a (10-15) grain boundary in Ru with S in hole 2 was studied in r²SCAN (our DFT code, on a learned potential's structure, grain ang: 19, mesh ang: 50, relaxed ang: 10), where its segregation energy per defect equals -1.92 eV.
substitutional P on Si site 3 (1 Ti, 2 Ge and 2 Si neighbors) in plane 2 of the amorphous Ti0.62(Si,Ge)0.38/Si0.5Ge0.5 interface (sample 2) was studied in r²SCAN (VASP, relaxed), where its bulk-to-site segregation energy equals -0.65 eV, its electron SBH shift equals -0.170 eV and its ΔV on dopant incorporation equals 6.84 Å^3.
the S-decorated Mo Σ9(114) grain boundary (GB variant 2, interstitial site 3) was studied in LDA (CP2K, on a learned potential's structure, mesh ang: 28, transmission mesh ang: 130), where its GB resistance-area product (RA) equals 1.184 fΩ m².
O_ads on Pd(111) (O2 dose 3 L, dosing temperature 350 K) was studied in kinetic Monte Carlo on BEEF-vdW (VASP), where its coverage of adsorbed oxygen equals 0.00 ML.
P for Si in the film (site 1, with 3 Ti and 2 Si as neighbours) at a contact of amorphous Ti0.50Si0.50 on Si, sample 7 was studied in r²SCAN (VASP, relaxed, k points: 4), where its bulk-to-site segregation energy equals -0.98 eV, its electron SBH shift equals -0.03 eV and its ΔV on dopant incorporation equals 0.0730 Å^3.
Within HSE06, B migration along Si²⁺–O–Si³⁺ at the Si(001)/SiO2 interface under -1.2% strain (model B, across site 19, Si–O–Si angle 148°) is found to have a formation energy referenced to the atom in crystalline Si of 3.11 eV, a total-energy change for the migration step of 0.490 eV and a migration energy of 1.60 eV.
a (10-13) GB in Ru with interstitial F at site 1 and O substituting for Ru at the compressed site was studied in r²SCAN (CP2K, on a learned potential's structure, mesh ang: 28, transmission mesh ang: 130), where its GB resistance-area product (RA) equals 1.009 fΩ m².
Within r²SCAN (VASP, on a learned potential's structure, cutoff ev: 450, mesh ang: 32, semicore: True), the O-decorated (11-21) grain boundary of Ru (interstitial site no. 3) is found to have a segregation energy per defect of -0.85 eV.
Within HSE06 (VASP, on relaxed structures, arrangements: 3), the Si diffusion step along Si(0)-Si(II)-O at the Si(001)-SiO2 boundary (structure A, entry 22, 2.38 Å Si-Si bond, 139° Si-O-Si angle) is found to have a formation energy referenced to the atom in crystalline Si of 3.92 eV.
Within r²SCAN (our DFT code, free layers: 2, k points: 12, layers: 4), O2 on Ru(0001), with oxygen at 1/2 ML is found to have an O2 dissociation barrier height of 0.00 eV, a ΔE for dissociative adsorption of O2 of -3.92 eV and a work function of the surface without the incoming O2 of 5.91 eV.
B_Ge in the film at the a-Ti0.50Ge0.50/Ge interface (sample 3, site 5, neighbors: 5 Ti, 3 Ge) was studied in r²SCAN (VASP, relaxed, k points: 4), where its bulk-to-site segregation energy equals 0.27 eV, its electron SBH shift equals -0.210 eV and its ΔV on dopant incorporation equals -8.52 Å^3.
Within BEEF-vdW (VASP, free layers: 2, k points: 12, layers: 4), atomic oxygen on a +3% strained Ni(111) surface is found to have an adsorption energy of atomic oxygen at 1/4 monolayer coverage of -2.29 eV, a ΔE_ads(O, 1/4 → 1/2 ML) of -1.46 eV and a differential O adsorption energy from 1/2 to 1 ML of -0.06 eV.
Within HSE06 (CP2K, on relaxed structures, arrangements: 3, test path: True), Si(110)/SiO2 interfacial P migration (path Si⁰-Si³⁺-O, model C, entry no. 40, r(Si-Si) = 2.34 Å, θ(Si-O-Si) = 140°) is found to have a migration energy of 1.50 eV.
Within a tunnelling model on HSE06 + SOC, As_Ge in the amorphous layer of the a-Ti0.50(Si,Ge)0.50/Si0.5Ge0.5 contact (sample 9, site 8, neighbors: 6 Ti + 1 Ge) is found to have a log base 10 of the area-specific contact resistance in Ω cm² of -8.90.
Within r²SCAN (our DFT code, four layers), oxygen on a monolayer of Ir on Rh(111) is found to have an adsorption energy of atomic oxygen at 1/4 monolayer coverage of -1.74 eV.
a Σ19(331) grain boundary in Ir with its roomy atom taken out was studied in r²SCAN (VASP, on a learned potential's structure, cutoff ev: 450, mesh ang: 32), where its segregation energy per defect equals -0.0400 eV and its GB energy equals 2.98 J m⁻².